DFT results

We ran r2SCAN+rVV10 on monoclinic GaAuSr₂P (P2₁/m) and found that its band centre from the Fermi level (filled shells, P 3p) is -2.69 eV.
We ran r2SCAN+rVV10 on monoclinic La₆Sb₃AsSe₂ (C2/m) and found that its band centre from the Fermi level (filled shells, Se 4p) is -4.20 eV.
When rhombohedral PaAg₃Rb₂Br₁₂ (R3̄m) is calculated with r2SCAN+rVV10, the band centre from the Fermi level (filled shells, Pa 5f) is -2.13 eV, the electrons per atom (filled shells, Br 4p) is 5.4 and the band centre from the Fermi level (filled shells, Br 4p) is -2.41 eV.
When cubic VZrBa₂S₆ (Fm3̄m) is calculated with DFT (r2SCAN), the band centre from the Fermi level (filled shells, S 3p) is -2.53 eV.
We ran DFT (r2SCAN) on HfZrAs2 (P63mc) and found that its band centre from the Fermi level (filled shells, As 4p) is -4.02 eV.
We ran r2SCAN+rVV10 on hexagonal Ta₃In₂Se₆ (P6̄m2) and found that its band centre from the Fermi level (filled shells, Se 4p) is -3.60 eV.
When RaAgAmS3 (C2/m) is calculated with r2SCAN+rVV10, the band centre from the Fermi level (filled shells, S 3p) is -2.66 eV.
When Y8PSe3S4 (R-3m) is calculated with DFT (r2SCAN), the band centre from the Fermi level (filled shells, S 3p) is -5.57 eV.